Calculated properties

[rVV10] Mn₂GeI₆ in C2/m: mean atomic volume = 34.7 Å³ per atom
[rigid-ion Morse (force field)] Ti₂Ba₃O₇ in Imm2 (remark: doubtful): mean atomic volume = 14.3 Å³ per atom
[GGA-PBEsol] WGe₂ in I4/mmm, -1.2% biaxial strain in the (110) plane: mean atomic volume = 14.6 Å³ per atom
[GGA-PBEsol] AlGaCu₂Se₄ in Aem2: mean atomic volume = 21.7 Å³ per atom
[GGA-PBEsol] AlTi₂SmN in P4/mmm, at 3 GPa: mean atomic volume = 16.0 Å³ per atom
[HSE03] Cu8AgAu in P2/m: mean atomic volume = 13.4 Å³ per atom
[MEAM (force field)] Co₈Cr in I4/mmm, +1.6% uniaxial strain along [100]: mean atomic volume = 11.1 Å³ per atom
[SevenNet-l3i5 (machine-learned potential)] vacancy-ordered double perovskite Rb₂SeBr₆: mean atomic volume = 35.6 Å³ per atom